rev-vdW-DF2 predicts that the reaction CH3C(C)CH* + O* → CH2C(C)CH* + OH* on Ru(10-15) (remark: not checked against measurements) has a ΔEr (each adsorbed species calculated separately) of 0.65 eV.